{"formula": "trigonal Hg3S2Se", "sg": "No. 156", "case": "at 4 GPa", "xc": "PBE", "remark": "without LO-TO splitting", "highest-frequency Γ mode without LO–TO splitting [cm^-1]": 280}
{"formula": "stumpflite (PtSb)", "case": "(11-20) in-plane biaxial strain of -1%", "xc": "PBE", "remark": "without LO-TO splitting", "highest-frequency Γ mode without LO–TO splitting [cm^-1]": 185}